Simulation summary

| Compound | Symmetry | Method | Result |
|---|---|---|---|
| RuLaCa2 | Cmcm, orthorhombic | r2SCAN+rVV10 | quadrupole coupling size (La) 58.7 MHz; highest NQR line (La) 12.5 MHz; field gradient Vzz (Ru) -8.87 ×10²¹ V/m²; field gradient's asymmetry (Ru) 0.73; quadrupole coupling size (Ru) 98.6 MHz; highest NQR line (Ru) 27.3 MHz |
| Al2NiLa | Cmcm, orthorhombic | DFT-r2SCAN | quadrupole coupling size (Ni) 8.79 MHz; highest NQR line (Ni) 4.81 MHz; field gradient Vzz (Al) 2.10 ×10²¹ V/m²; field gradient's asymmetry (Al) 0.17; quadrupole coupling size (Al) 7.43 MHz; highest NQR line (Al) 2.22 MHz |
| sodium zinc orthophosphate | I-4, tetragonal | DFT-r2SCAN | quadrupole coupling size (Zn) 7.23 MHz; highest NQR line (Zn) 2.17 MHz; field gradient Vzz (P) 0.009 ×10²¹ V/m²; field gradient's asymmetry (P) 0.00; field gradient Vzz (O) 9.25 ×10²¹ V/m²; field gradient's asymmetry (O) 0.32 |
| ZnNbTi | Fmm2, orthorhombic | DFT-r2SCAN | quadrupole coupling size (Nb) 21.1 MHz; highest NQR line (Nb) 3.36 MHz; field gradient Vzz (Zn) -6.07 ×10²¹ V/m²; field gradient's asymmetry (Zn) 0.23; quadrupole coupling size (Zn) 17.9 MHz; highest NQR line (Zn) 5.31 MHz |
| Pt3VCa2Si4 | P-4m2, tetragonal | DFT-r2SCAN | quadrupole coupling size (V) 1.92 MHz; highest NQR line (V) 0.412 MHz |
| lithium scandium double tungstate | C2/c, monoclinic | DFT-r2SCAN | quadrupole coupling size (Sc) 10.5 MHz; highest NQR line (Sc) 2.18 MHz; field gradient Vzz (W) 21.7 ×10²¹ V/m²; field gradient's asymmetry (W) 0.54 |
| LaBa2Se3 | P-3m1, trigonal | r2SCAN+rVV10 | quadrupole coupling size (La) 12.4 MHz; highest NQR line (La) 2.65 MHz |
| Co4MnVSi2 | R-3m, rhombohedral | DFT-r2SCAN | quadrupole coupling size (Mn) 5.22 MHz; highest NQR line (Mn) 1.57 MHz; field gradient Vzz (Si) 0.13 ×10²¹ V/m²; field gradient's asymmetry (Si) 0.00 |
| Ga3Rh2Sc3Ge | P-62m, hexagonal | DFT-r2SCAN | quadrupole coupling size (Ge) 8.30 MHz; highest NQR line (Ge) 1.38 MHz |
| InTl2NaI4 | P2/m, monoclinic | r2SCAN+rVV10 | quadrupole coupling size (In) 12.4 MHz; highest NQR line (In) 1.94 MHz |
| LaTaP2O12S | Cc, monoclinic | DFT-r2SCAN | quadrupole coupling size (Ta) 1568 MHz; highest NQR line (Ta) 329 MHz; field gradient Vzz (S) -3.37 ×10²¹ V/m²; field gradient's asymmetry (S) 0.32; quadrupole coupling size (S) 5.65 MHz; highest NQR line (S) 2.88 MHz |
| Ga9Ni2Sr | P6/mmm, hexagonal | DFT-r2SCAN | quadrupole coupling size (Ni) 5.14 MHz; highest NQR line (Ni) 2.57 MHz |